Task: estimate the PET-OMAD-S (machine-learned potential) result for rhombohedral Sb(0001) surface (R-3m) (t_film = 18.4 Å).
Answer: surface energy σ 0.28 J/m^2

Task: estimate the DFT-HSE06 result for Si substituting for B (site 2 of 2) in GaAl2B2N5 (R3m) (25% Si) (remark: doubtful).
Answer: total spin moment per cell 0.440 μB and largest atomic spin magnetic moment 0.065 μB

Task: estimate the DFT-r2SCAN result for Cd substituting for Al in Ga5AlP6 (P3m1) (1 in 4) (remark: doubtful: the moment doesn't fit the electron count, so bands are partly filled on this k-mesh).
Answer: total spin moment per cell 0.556 μB and largest atomic spin magnetic moment 0.077 μB

Task: estimate the DFT-r2SCAN result for the (100) surface of TiVO4 (Cmmm) (6.4 Å film).
Answer: electron affinity (EA) 5.59 eV

Task: estimate the MS2 result for Hf3Ge2(100) surface (P4/mbm) (t_film = 10.7 Å) (remark: doubtful: it includes the strain energy of another functional's geometry).
Answer: surface energy σ 2.43 J/m^2

Task: estimate the r²SCAN+D3(BJ) result for ordered AlP0.5As0.25Sb0.25 (R3m).
Answer: hole effective mass (harmonic mean over directions) 0.278 m₀

Q: What does DFT-r2SCAN give for ordered In0.25Ga0.25Al0.5 (Pm) (remark: doubtful: the cell and its end members may not have kept one structure)?
A: The ΔE_mix vs. Pm GaAl and Pm InAl is 31.76 meV atom⁻¹.

Task: estimate the DFT-PBE result for Zr substituting for Hf in HfTaC2 (R-3m) (1 in 7) (remark: doubtful: it includes the strain energy of another functional's geometry).
Answer: substitution energy 0.18 eV

Q: What does RPBE give for Mn(111) surface (Fm-3m) (t_film = 14.2 Å) (remark: doubtful: it includes the strain energy of another functional's geometry)?
A: The surface energy σ is 2.56 J/m^2.

Q: What does DFT-PBE give for the (010) surface of ScInN2 (Pmmn) (4.6 Å film)?
A: The IP is 4.00 eV.

Q: What does MACE-MPA-0 (machine-learned potential) give for TlInHfZrO6 (Cm)?
A: The G_VRH is 19.71 GPa, the Young's modulus (Voigt–Reuss–Hill average) is 51.40 GPa, the maximum zone-centre vibrational frequency of the computational cell is 764.6 1/cm, the ΔE_mix vs. Amm2 TlInZr2O6 and Amm2 TlInHf2O6 is -1.910 meV atom⁻¹, the Poisson's ratio (Voigt–Reuss–Hill average) is 0.304 and the isotropic aggregate VP is 3.583 km/s.

Task: estimate the PBE+D3(BJ) result for a neutral Cs interstitial in Cs2HgGeCl6 (Amm2) (30-atom cell, from the pure elements) (remark: doubtful: it includes the strain energy of another functional's geometry).
Answer: formation energy E_f -0.42 eV